Relaxed structures from a DFT study of cyclo[C(CH2CH3)CH2CH2CHCH] adsorbed on Rh(100)

They can include metastable forms and reference structures, such as a clean host or a free molecule. Learned potentials proposed many of the starting structures, and made any amorphous part.

A slab (C7H11Rh80), relaxed in rev-vdW-DF2 with the first 48 atoms held:
98
Lattice="10.7803 0 0 0 10.7803 0 0 0 25" pbc="T T F"
Rh 0 0 6
Rh 2.695 0 6
Rh 5.39 0 6
Rh 8.085 0 6
Rh 0 2.695 6
Rh 2.695 2.695 6
Rh 5.39 2.695 6
Rh 8.085 2.695 6
Rh 0 5.39 6
Rh 2.695 5.39 6
Rh 5.39 5.39 6
Rh 8.085 5.39 6
Rh 0 8.085 6
Rh 2.695 8.085 6
Rh 5.39 8.085 6
Rh 8.085 8.085 6
Rh 1.347 1.347 7.906
Rh 4.043 1.347 7.906
Rh 6.738 1.347 7.906
Rh 9.433 1.347 7.906
Rh 1.347 4.043 7.906
Rh 4.043 4.043 7.906
Rh 6.738 4.043 7.906
Rh 9.433 4.043 7.906
Rh 1.347 6.738 7.906
Rh 4.043 6.738 7.906
Rh 6.738 6.738 7.906
Rh 9.433 6.738 7.906
Rh 1.347 9.433 7.906
Rh 4.043 9.433 7.906
Rh 6.738 9.433 7.906
Rh 9.433 9.433 7.906
Rh 0 0 9.811
Rh 2.695 0 9.811
Rh 5.39 0 9.811
Rh 8.085 0 9.811
Rh 0 2.695 9.811
Rh 2.695 2.695 9.811
Rh 5.39 2.695 9.811
Rh 8.085 2.695 9.811
Rh 0 5.39 9.811
Rh 2.695 5.39 9.811
Rh 5.39 5.39 9.811
Rh 8.085 5.39 9.811
Rh 0 8.085 9.811
Rh 2.695 8.085 9.811
Rh 5.39 8.085 9.811
Rh 8.085 8.085 9.811
Rh 1.347 1.349 11.728
Rh 6.738 1.348 11.724
Rh 9.429 1.347 11.723
Rh 4.039 1.351 11.732
Rh 4.035 4.049 11.743
Rh 6.732 4.042 11.727
Rh 9.436 4.044 11.725
Rh 6.738 6.737 11.724
Rh 9.435 6.736 11.732
Rh 1.355 9.424 11.742
Rh 4.043 9.434 11.734
Rh 6.736 9.436 11.725
Rh 9.434 9.432 11.726
Rh 1.362 4.056 11.753
Rh 1.349 6.729 11.757
Rh 4.037 6.734 11.758
Rh 2.694 0.003 13.548
Rh 10.778 0.012 13.548
Rh 10.766 2.683 13.543
Rh 5.412 5.378 13.547
Rh 8.078 5.391 13.55
Rh 5.411 8.102 13.539
Rh 8.078 8.084 13.549
Rh 5.39 0.007 13.553
Rh 8.085 0 13.554
Rh 2.698 2.679 13.558
Rh 5.396 2.688 13.552
Rh 8.083 2.698 13.553
Rh 10.753 5.364 13.565
Rh 2.671 8.091 13.626
Rh 10.751 8.109 13.563
Rh 2.684 5.37 13.738
C 3.275 6.605 15.633
H 2.071 2.573 15.682
H 0.241 5.523 15.685
H 4.364 6.591 15.748
C 2.514 7.838 15.707
H 0.281 7.919 15.656
C 2.462 5.443 15.885
H 3.007 8.735 16.101
H 4.061 4.05 16.249
C 1.133 7.486 16.249
C 1.079 5.942 16.307
C 2.212 3.012 16.698
C 3.059 4.277 16.651
H 1.202 3.199 17.095
H 2.692 2.237 17.313
H 0.849 5.586 17.328
H 1.003 7.93 17.252
H 3.212 4.633 17.691

A slab (C7H11Rh80), relaxed in rev-vdW-DF2 with the first 48 atoms held:
98
Lattice="10.7803 0 0 0 10.7803 0 0 0 25" pbc="T T F"
Rh 0 0 6
Rh 2.695 0 6
Rh 5.39 0 6
Rh 8.085 0 6
Rh 0 2.695 6
Rh 2.695 2.695 6
Rh 5.39 2.695 6
Rh 8.085 2.695 6
Rh 0 5.39 6
Rh 2.695 5.39 6
Rh 5.39 5.39 6
Rh 8.085 5.39 6
Rh 0 8.085 6
Rh 2.695 8.085 6
Rh 5.39 8.085 6
Rh 8.085 8.085 6
Rh 1.347 1.347 7.906
Rh 4.043 1.347 7.906
Rh 6.738 1.347 7.906
Rh 9.433 1.347 7.906
Rh 1.347 4.043 7.906
Rh 4.043 4.043 7.906
Rh 6.738 4.043 7.906
Rh 9.433 4.043 7.906
Rh 1.347 6.738 7.906
Rh 4.043 6.738 7.906
Rh 6.738 6.738 7.906
Rh 9.433 6.738 7.906
Rh 1.347 9.433 7.906
Rh 4.043 9.433 7.906
Rh 6.738 9.433 7.906
Rh 9.433 9.433 7.906
Rh 0 0 9.811
Rh 2.695 0 9.811
Rh 5.39 0 9.811
Rh 8.085 0 9.811
Rh 0 2.695 9.811
Rh 2.695 2.695 9.811
Rh 5.39 2.695 9.811
Rh 8.085 2.695 9.811
Rh 0 5.39 9.811
Rh 2.695 5.39 9.811
Rh 5.39 5.39 9.811
Rh 8.085 5.39 9.811
Rh 0 8.085 9.811
Rh 2.695 8.085 9.811
Rh 5.39 8.085 9.811
Rh 8.085 8.085 9.811
Rh 6.737 1.349 11.736
Rh 1.34 1.359 11.745
Rh 4.04 1.351 11.733
Rh 1.339 4.033 11.746
Rh 4.042 4.041 11.729
Rh 6.746 4.036 11.742
Rh 1.347 6.736 11.727
Rh 4.044 6.742 11.723
Rh 6.739 6.736 11.728
Rh 9.434 6.735 11.732
Rh 1.347 9.441 11.729
Rh 4.043 9.433 11.725
Rh 6.734 9.434 11.726
Rh 9.432 9.431 11.724
Rh 9.433 1.348 11.75
Rh 9.441 4.039 11.753
Rh 2.709 5.399 13.545
Rh 5.381 5.39 13.549
Rh 8.086 8.09 13.55
Rh 10.779 8.094 13.549
Rh 0.008 10.762 13.547
Rh 8.07 10.762 13.542
Rh 5.384 0.001 13.553
Rh 2.714 2.703 13.557
Rh 5.393 2.695 13.555
Rh 8.101 2.705 13.625
Rh 0.024 5.419 13.564
Rh 8.063 5.411 13.56
Rh 2.692 8.087 13.554
Rh 5.391 8.086 13.554
Rh 2.701 10.777 13.551
Rh 0.025 2.707 13.732
H 10.618 5.207 15.589
C 9.817 2.093 15.665
C 8.518 2.76 15.696
H 8.229 4.976 15.713
H 9.914 1.009 15.801
C 0.116 3.013 15.875
H 1.757 1.64 15.999
H 7.664 2.199 16.099
H 2.212 3.345 16.193
C 8.764 4.159 16.263
C 10.294 4.355 16.263
C 1.443 2.593 16.46
H 8.362 4.212 17.291
H 10.667 4.678 17.251
C 1.403 2.416 17.987
H 0.66 1.656 18.272
H 2.385 2.085 18.355
H 1.151 3.353 18.503

A slab (C7H11Rh80), relaxed in rev-vdW-DF2 with the first 48 atoms held:
98
Lattice="10.7803 0 0 0 10.7803 0 0 0 25" pbc="T T F"
Rh 0 0 6
Rh 2.695 0 6
Rh 5.39 0 6
Rh 8.085 0 6
Rh 0 2.695 6
Rh 2.695 2.695 6
Rh 5.39 2.695 6
Rh 8.085 2.695 6
Rh 0 5.39 6
Rh 2.695 5.39 6
Rh 5.39 5.39 6
Rh 8.085 5.39 6
Rh 0 8.085 6
Rh 2.695 8.085 6
Rh 5.39 8.085 6
Rh 8.085 8.085 6
Rh 1.347 1.347 7.906
Rh 4.043 1.347 7.906
Rh 6.738 1.347 7.906
Rh 9.433 1.347 7.906
Rh 1.347 4.043 7.906
Rh 4.043 4.043 7.906
Rh 6.738 4.043 7.906
Rh 9.433 4.043 7.906
Rh 1.347 6.738 7.906
Rh 4.043 6.738 7.906
Rh 6.738 6.738 7.906
Rh 9.433 6.738 7.906
Rh 1.347 9.433 7.906
Rh 4.043 9.433 7.906
Rh 6.738 9.433 7.906
Rh 9.433 9.433 7.906
Rh 0 0 9.811
Rh 2.695 0 9.811
Rh 5.39 0 9.811
Rh 8.085 0 9.811
Rh 0 2.695 9.811
Rh 2.695 2.695 9.811
Rh 5.39 2.695 9.811
Rh 8.085 2.695 9.811
Rh 0 5.39 9.811
Rh 2.695 5.39 9.811
Rh 5.39 5.39 9.811
Rh 8.085 5.39 9.811
Rh 0 8.085 9.811
Rh 2.695 8.085 9.811
Rh 5.39 8.085 9.811
Rh 8.085 8.085 9.811
Rh 1.347 1.349 11.728
Rh 6.738 1.347 11.724
Rh 9.429 1.347 11.722
Rh 4.039 1.351 11.732
Rh 4.036 4.048 11.743
Rh 6.732 4.041 11.726
Rh 9.435 4.043 11.724
Rh 6.737 6.737 11.723
Rh 9.434 6.737 11.732
Rh 1.357 9.423 11.743
Rh 4.042 9.433 11.735
Rh 6.735 9.436 11.726
Rh 9.434 9.432 11.726
Rh 1.362 4.057 11.753
Rh 1.348 6.731 11.757
Rh 4.036 6.735 11.76
Rh 2.694 0.005 13.547
Rh 10.778 0.013 13.548
Rh 10.767 2.683 13.543
Rh 5.412 5.377 13.546
Rh 8.078 5.391 13.549
Rh 5.412 8.101 13.54
Rh 8.077 8.083 13.548
Rh 5.39 0.008 13.553
Rh 8.085 -0.001 13.554
Rh 2.697 2.68 13.559
Rh 5.397 2.688 13.551
Rh 8.083 2.697 13.552
Rh 10.752 5.364 13.564
Rh 2.668 8.097 13.637
Rh 10.748 8.11 13.563
Rh 2.681 5.374 13.721
C 3.259 6.695 15.626
H 0.23 7.908 15.645
H 2.167 2.62 15.688
H 0.255 5.513 15.687
H 4.348 6.705 15.737
C 2.464 7.899 15.723
C 2.481 5.5 15.86
H 2.927 8.811 16.115
H 4.123 4.154 16.219
C 1.091 7.502 16.247
C 1.087 5.957 16.299
C 3.12 4.359 16.631
C 2.309 3.071 16.7
H 1.299 3.233 17.107
H 0.931 7.939 17.248
H 2.817 2.314 17.314
H 0.882 5.594 17.322
H 3.276 4.728 17.666

A slab (C7H11Rh80), relaxed in rev-vdW-DF2 with the first 48 atoms held:
98
Lattice="10.7803 0 0 0 10.7803 0 0 0 25" pbc="T T F"
Rh 0 0 6
Rh 2.695 0 6
Rh 5.39 0 6
Rh 8.085 0 6
Rh 0 2.695 6
Rh 2.695 2.695 6
Rh 5.39 2.695 6
Rh 8.085 2.695 6
Rh 0 5.39 6
Rh 2.695 5.39 6
Rh 5.39 5.39 6
Rh 8.085 5.39 6
Rh 0 8.085 6
Rh 2.695 8.085 6
Rh 5.39 8.085 6
Rh 8.085 8.085 6
Rh 1.347 1.347 7.906
Rh 4.043 1.347 7.906
Rh 6.738 1.347 7.906
Rh 9.433 1.347 7.906
Rh 1.347 4.043 7.906
Rh 4.043 4.043 7.906
Rh 6.738 4.043 7.906
Rh 9.433 4.043 7.906
Rh 1.347 6.738 7.906
Rh 4.043 6.738 7.906
Rh 6.738 6.738 7.906
Rh 9.433 6.738 7.906
Rh 1.347 9.433 7.906
Rh 4.043 9.433 7.906
Rh 6.738 9.433 7.906
Rh 9.433 9.433 7.906
Rh 0 0 9.811
Rh 2.695 0 9.811
Rh 5.39 0 9.811
Rh 8.085 0 9.811
Rh 0 2.695 9.811
Rh 2.695 2.695 9.811
Rh 5.39 2.695 9.811
Rh 8.085 2.695 9.811
Rh 0 5.39 9.811
Rh 2.695 5.39 9.811
Rh 5.39 5.39 9.811
Rh 8.085 5.39 9.811
Rh 0 8.085 9.811
Rh 2.695 8.085 9.811
Rh 5.39 8.085 9.811
Rh 8.085 8.085 9.811
Rh 1.35 1.342 11.723
Rh 4.044 1.337 11.73
Rh 6.73 1.337 11.731
Rh 9.432 1.353 11.72
Rh 1.342 4.046 11.721
Rh 4.045 4.044 11.726
Rh 6.74 4.041 11.728
Rh 9.43 4.043 11.723
Rh 1.357 6.745 11.741
Rh 4.046 6.744 11.748
Rh 9.431 6.737 11.723
Rh 6.721 6.751 11.748
Rh 1.36 9.419 11.743
Rh 6.736 9.435 11.733
Rh 9.438 9.434 11.72
Rh 4.038 9.423 11.762
Rh 8.106 0.01 13.542
Rh 10.767 0.004 13.547
Rh 2.693 2.701 13.542
Rh 5.39 2.697 13.549
Rh 2.686 5.36 13.54
Rh 5.386 5.368 13.55
Rh 8.106 8.093 13.539
Rh 10.759 8.086 13.544
Rh 5.422 0.044 13.602
Rh 2.657 0.063 13.574
Rh 0 2.698 13.552
Rh 8.086 2.693 13.553
Rh 8.091 5.382 13.553
Rh 10.778 5.393 13.553
Rh 5.456 8.025 13.708
Rh 2.669 8.127 13.716
H 2.544 7.087 15.231
C 3.368 9.23 15.424
C 4.84 9.337 15.371
H 5.34 10.319 15.602
C 5.447 8.105 15.843
H 2.794 10.108 15.776
H 7.447 6.098 15.866
H 7.529 8.661 15.909
C 3.019 7.884 16.007
H 4.422 6.19 16.252
C 4.344 7.265 16.481
C 6.802 8.079 16.514
H 2.209 7.916 16.748
C 7.352 6.684 16.803
H 8.35 6.744 17.258
H 6.698 6.116 17.482
H 6.705 8.631 17.473
H 4.419 7.374 17.582

A slab (C7H11Rh80), relaxed in rev-vdW-DF2 with the first 48 atoms held:
98
Lattice="10.7803 0 0 0 10.7803 0 0 0 25" pbc="T T F"
Rh 0 0 6
Rh 2.695 0 6
Rh 5.39 0 6
Rh 8.085 0 6
Rh 0 2.695 6
Rh 2.695 2.695 6
Rh 5.39 2.695 6
Rh 8.085 2.695 6
Rh 0 5.39 6
Rh 2.695 5.39 6
Rh 5.39 5.39 6
Rh 8.085 5.39 6
Rh 0 8.085 6
Rh 2.695 8.085 6
Rh 5.39 8.085 6
Rh 8.085 8.085 6
Rh 1.347 1.347 7.906
Rh 4.043 1.347 7.906
Rh 6.738 1.347 7.906
Rh 9.433 1.347 7.906
Rh 1.347 4.043 7.906
Rh 4.043 4.043 7.906
Rh 6.738 4.043 7.906
Rh 9.433 4.043 7.906
Rh 1.347 6.738 7.906
Rh 4.043 6.738 7.906
Rh 6.738 6.738 7.906
Rh 9.433 6.738 7.906
Rh 1.347 9.433 7.906
Rh 4.043 9.433 7.906
Rh 6.738 9.433 7.906
Rh 9.433 9.433 7.906
Rh 0 0 9.811
Rh 2.695 0 9.811
Rh 5.39 0 9.811
Rh 8.085 0 9.811
Rh 0 2.695 9.811
Rh 2.695 2.695 9.811
Rh 5.39 2.695 9.811
Rh 8.085 2.695 9.811
Rh 0 5.39 9.811
Rh 2.695 5.39 9.811
Rh 5.39 5.39 9.811
Rh 8.085 5.39 9.811
Rh 0 8.085 9.811
Rh 2.695 8.085 9.811
Rh 5.39 8.085 9.811
Rh 8.085 8.085 9.811
Rh 1.348 1.347 11.734
Rh 6.737 1.349 11.726
Rh 9.435 1.345 11.726
Rh 4.034 1.357 11.743
Rh 6.736 4.044 11.732
Rh 9.433 4.043 11.723
Rh 1.354 6.732 11.742
Rh 6.735 6.737 11.725
Rh 9.438 6.739 11.726
Rh 1.351 9.429 11.732
Rh 4.043 9.431 11.728
Rh 6.742 9.433 11.723
Rh 9.432 9.433 11.724
Rh 1.354 4.046 11.76
Rh 4.042 4.049 11.757
Rh 4.028 6.724 11.753
Rh 8.093 2.697 13.548
Rh 10.758 2.679 13.54
Rh 8.092 5.389 13.55
Rh 10.758 5.404 13.546
Rh 5.403 8.097 13.543
Rh 2.696 10.776 13.547
Rh 5.392 10.768 13.548
Rh 8.086 0 13.554
Rh 2.722 2.684 13.634
Rh 5.422 2.671 13.563
Rh 5.419 5.417 13.564
Rh 2.692 8.1 13.559
Rh 8.087 8.083 13.552
Rh 10.774 8.092 13.551
Rh 0 10.772 13.553
Rh 2.708 5.407 13.725
H 5.151 2.872 15.648
C 2.128 4.103 15.626
C 2.917 2.893 15.72
H 1.038 4.097 15.737
H 5.137 5.268 15.689
H 3.234 8.171 15.685
C 2.912 5.292 15.865
H 2.447 1.984 16.112
C 4.291 3.283 16.248
H 1.275 6.643 16.225
C 4.303 4.828 16.302
C 2.279 6.437 16.634
C 3.094 7.723 16.699
H 4.104 7.559 17.104
H 4.444 2.844 17.25
H 4.511 5.189 17.326
H 2.588 8.482 17.312
H 2.124 6.07 17.671
